Simulation summary

BiSbO3 (space group P21) was studied in r²SCAN (remark: doubtful), where its electron effective mass m* equals 0.68 m₀.

Within r²SCAN, La7Pt28Al19Sn2 (space group P1) (short dopant–dopant distance) is found to have a d_min(Sn–Sn) of 3.336 Å.

Substitutional Pt on the Fe site in MnZnFe4O8 (space group F-43m) (site fraction 1/8) was studied in GGA-PBEsol, where its max. atomic spin moment m_s equals 3.793 Bohr magnetons.

Within TASK, substitutional P on the S site in Be2SSe (space group P-4m2) (site fraction 1/16) is found to have a net spin magnetic moment per cell of 1 Bohr magnetons and a max. atomic spin moment m_s of 0.242 Bohr magnetons.